HgFeCd₂Te₄ (Pmm2, No. 25), uniaxial strain ε = +0.75% along [010] | HSE06 | cell volume per atom 34 Å3/atom
Cr₄W₄Ta (I4/mmm, No. 139), at a pressure of 3 GPa | HSE06 | theoretical band gap 0.0 eV
Cu₃Ni₅ (R3̄m, No. 166) | SevenNet-0 (machine-learned potential) | cell volume per atom 11 Å3/atom
Bi₂MnSr (I4̄m2, No. 119), at a pressure of 3 GPa | GGA-PBEsol | dilatation ΔV/V -6.640 %
Zn₂Mg₂STe₃ (R3m, No. 160) | GGA-PBEsol | theoretical band gap 0.4 eV
ordered Sn₀.₅Si₁.₅O₃ (R3, No. 146), constrained to the SnGe₃O₆ lattice | LDA | harmonic mean of the directional hole effective masses 0.634 m₀
Sn₂MgI₆ (C2/m, No. 12) | r2SCAN+rVV10 | bulk modulus B 15 GPa
Bi₄SrBaO₁₂ (C2/m, No. 12), (001) biaxial strain, ε = +1.6% | r²SCAN | effective mass of electrons 0.44 m₀
Pt₄NdBa (F4̄3m, No. 216) | optPBE-vdW | theoretical band gap 0.0 eV
PtInPb (P4/nmm) | GGA-PBEsol (remark: without LO-TO splitting) | top zone-centre optical mode 150 1/cm
CaPbTl2Se2Cl2 (R3m) | r2SCAN+rVV10 | theoretical density 6.103 g/cm^3 | average distance from each atom to its closest neighbor 2.978 Å | cell length a 4.234 Å | c lattice constant 46.53 Å | mean distance d_avg of the 3 nearest atoms from the Cl site 2.931 Å
Hf3AuCu2Zn3 (P-62m) | HSE06 (remark: doubtful: it includes the strain energy of another functional's geometry) | E_f -0.2 eV per atom
HfCuPb (P63/mmc), on the lattice of HfCuSn | r2SCAN-L | D(E) averaged from about 0.2 eV below to about 0.2 eV above EF 0.339 states/eV per atom
ZnAlMn₂ (P4/mmm, No. 123) | v2-sregTM | theoretical band gap 0.0 eV
InNbCN (P-6m2) | r²SCAN | D(E) averaged from about 0.2 eV below to about 0.2 eV above EF 0.524 states/eV per atom
NiV₃N (Pm3̄m, No. 221) | LDA | D(E) averaged from about 0.2 eV below to about 0.2 eV above EF 0.944 states/eV per atom
SrB₂PtO₆ (R3̄, No. 148), (0001) biaxial strain, ε = -1.2% | SevenNet-0 (machine-learned potential) | E_strain 2.164 meV per atom | average in-plane stress (tensile positive) -2.433 GPa
Si₂C₃ (Imma, No. 74) | r2SCAN+D3(BJ)-ATM | E_f 0.5 eV per atom
Zr₃HfSi₂C₆ (P3m1, No. 156) | ωB97X | theoretical band gap 5.3 eV
AgCuPd₆Fe₂ (Cm, No. 8) | r²SCAN | cell volume per atom 14 Å3/atom
AlNiBa₂ (R3m, No. 160) | r²SCAN | theoretical density 4.036 g/cm^3 | average distance from each atom to its closest neighbor 2.949 Å | cell length a 4.348 Å | c lattice constant 27.17 Å | mean distance d_avg of the 3 nearest atoms from the Ni site 2.510 Å
SnCuSb₂ (I4̄2d, No. 122), (001) biaxial strain, ε = -1.5% | SevenNet-l3i5 (machine-learned potential) | cell volume per atom 30 Å3/atom
Pb₂SnTeO₄Br₂ (Amm2, No. 38), (100) biaxial strain, ε∥ = +2.4%, ε⊥ = 0 | r²SCAN | effective mass of electrons 0.35 m₀
ZnMnBa₂O₂SeS (P3m1, No. 156), FM ordering | HSE06 | highest spin moment of any atom 4.458 Bohr magnetons